1. NbRu2Mg (space group #225): hybrid DFT (HSE06) theoretical band gap 0.0 eV
2. PbMg3SeTe3 (space group #25): hybrid DFT (HSE06) theoretical band gap 1.9 eV
3. TaAlN (space group #129): LAK N(E) within ~0.2 eV of EF 0.415 states/eV per atom
4. MoCo (space group #166): DFT (r2SCAN) (remark: not the ground state) heat of formation 0.3 eV atom⁻¹
5. C8H12P4 (space group P-1), at 3 GPa: rVV10 longest center-to-vertex distance in the C coordination polyhedron 1.559 Å, change in cell volume -15.59 %
6. monoclinic Cu2SiS3: DFT (r2SCAN) effective mass of electrons 0.28 mₑ
7. Rh4Fe (space group R-3m): DFT (PBEsol) mass per unit volume 11.82 g/cc, mean nearest-neighbor separation 2.603 Å, length of lattice vector a 2.657 Å, c-axis lattice parameter 32.22 Å, average Fe-site bond length (12 nearest neighbors) 2.612 Å
8. TlBi2 (space group P6/mmm): PBEsol+SOC N(E) within ~0.2 eV of EF 0.484 states/eV per atom, average vF 8.951 10⁵ m/s
9. Ru2CoNi2Al3 (space group R3m), +3% uniaxial strain along [1-100], other dimensions held: HSEsol (remark: doubtful: the cells may be in different spin or electronic states, so their differences needn't come from the stated change) net magnetization 0.4 μ_B/atom
10. SrCuS2 (space group #123): DFT (PBEsol) theoretical band gap 0.0 eV
11. copper metasilicate (space group #51), under biaxial strain of -1.6% in the (001) plane: rev-vdW-DF2 (remark: not the ground state; doubtful: the gap is so narrow that the bands may be inverted) effective mass of electrons 2.13 mₑ
12. silicon monotelluride (space group #5), +0.5% uniaxial deformation along [100]: HSE06+D3 atomic volume 31 Å3/atom
13. beta-NaFeO2-type magnesium silicon nitride, +1.6% uniaxial deformation along [001], cell otherwise fixed: TASK reciprocal of the direction-averaged inverse hole effective mass 1.456 mₑ
14. HfScCu2Si2 (space group #11), under biaxial strain of -1.2% in the (100) plane: PET-OMAD-S (machine-learned potential) atomic volume 15 Å3/atom
15. ordered PbSe0.5S1.5 (space group #28): hybrid DFT (HSE06) mass per unit volume 6.652 g/cc, mean nearest-neighbor separation 2.449 Å, length of lattice vector a 7.632 Å, b-axis length 6.217 Å, c-axis lattice parameter 6.204 Å
16. YTiNbIr2 (space group #119): DFT (PBEsol) N(E) within ~0.2 eV of EF 0.670 states/eV per atom, Voigt–Reuss–Hill shear modulus 50.53 GPa, Hill-averaged Young's modulus 137.9 GPa, elastic modulus C11 239.6 GPa, elastic modulus C12 124.9 GPa, elastic modulus C13 138.9 GPa
17. BaMoSe3 (space group #194), 3 GPa: PBEsol+DMFT largest screened d-shell local moment in the paramagnetic phase 1.236 Bohr magnetons, largest equal-time local magnetic moment of any d shell 2.083 Bohr magnetons
18. Li2SnP2 (space group #164): DFT (r2SCAN) heat of formation -0.4 eV atom⁻¹
19. In3GaAl2As6 (space group #21): SevenNet-l3i5 (machine-learned potential) atomic volume 27 Å3/atom
20. La2GeBr2 (space group #166): r2SCAN+rVV10 effective mass of electrons 0.42 mₑ
21. CsCl-type ScAg: DFT (r2SCAN) K0 89 GPa
22. CoPtNi4Al8 (space group #10): DFT (r2SCAN) mass per unit volume 6.299 g/cc, mean nearest-neighbor separation 2.417 Å, length of lattice vector a 6.920 Å, b-axis length 4.054 Å, c-axis lattice parameter 7.041 Å, interaxial angle β in the conventional cell 109.9 deg
23. GeSSe (space group #6): SevenNet-0 (machine-learned potential) (remark: doubtful: it includes the strain energy of another functional's geometry) heat of formation -0.2 eV atom⁻¹
24. HfTiO4 (space group P-421m), +1% biaxial strain in the (001) plane: PET-OMat-S (machine-learned potential) atomic volume 12 Å3/atom